DFT results

Ta on the Hf site (Ta_{Hf}) (15-fold site) in monoclinic AlHf5Sn2 [C2/c] (1 of 20 replaced) was studied in r²SCAN, where its substitution energy equals 0.59 eV.

Bi on the Se site (Bi_{Se}) (site 2 of 2) in orthorhombic MoSeTe [Imm2] (1 of 8 replaced) was studied in LDA (remark: doubtful: it includes the strain energy of another functional's geometry), where its substitution energy equals 2.12 eV.

Within HSE06, W on the vanadium site (W_{V}) in L10 IrV [P4/mmm] (1 of 16 replaced) is found to have a substitution energy of 0.49 eV.

Within MACE-MPA-0 (machine-learned potential), B on the C site (B_{C}) in hexagonal AuC2Hf4Zn [P-6m2] (1 of 8 replaced) is found to have a substitution energy of 1.10 eV.

Mn substituting for Fe in FeCu4S4 [I-42m] (1 in 4) was studied in r²SCAN, where its substitution energy equals -0.58 eV.

Fe substituting for Co (next to 6 Co) in TiTa3Co7Cu [P3m1] (1 in 21) was studied in r²SCAN+rVV10 (remark: doubtful: it includes the strain energy of another functional's geometry), where its substitution energy equals 0.22 eV.

Within r²SCAN+D3(BJ)-ATM, O on the S site (O_{S}) in monoclinic InSSb [C2/m] (1 of 12 replaced) is found to have a substitution energy of -0.88 eV.

Within r²SCAN, Se on the Br site (Se_{Br}) in tetragonal Br2Cl4Cs2Sn [I4/mmm] (1 of 8 replaced) is found to have a substitution energy of 2.54 eV.

Cd on the Zn site (Cd_{Zn}) in tetragonal Pd4Si3Y2Zn [P-4m2] (1 of 4 replaced) was studied in PET-OMAD-S (machine-learned potential), where its substitution energy equals 0.76 eV.

Within r²SCAN, I on the Te site (I_{Te}) in cubic FNa3Te [Pm-3m] (1 of 8 replaced) (remark: doubtful) is found to have a substitution energy of 1.74 eV.

Within r²SCAN, Ni on the Zn site (Ni_{Zn}) (site 1 of 3) in tetragonal EuZn11 [I41/amd] (1 of 22 replaced) is found to have a substitution energy of 0.08 eV.

Within SevenNet-0 (machine-learned potential), Sr on the Zr site (Sr_{Zr}) (8-fold site) in hexagonal Ge3Zr5 [P63/mcm] (1 of 20 replaced) is found to have a substitution energy of 2.21 eV.